Formula & Case & Theory & Remark & C 1s core-electron binding energy (CEBE) from the adsorbate-free substrate's vacuum level on a scale anchored to one measured line [eV] \\
\hline
low-cristobalite SiO$_2$ (101) facet terminated by single silanols at 4.9/nm² & C atom (in C4H10AlO4; bonded to 3 H and C; one of 2 alike) of the adsorbed product of the step O-AlMe(OiPr)* + O3 → O-Al(OiPr)(OOOMe)* (earlier: AlMe2(OiPr) monomer binds at O-H and loses Me as CH4), coverage 0.61 per nm² & r2SCAN ΔSCF on r2SCAN+rVV10 geometries & its lab check passed, but had no case like this; the product may have lower forms & 290.04 \\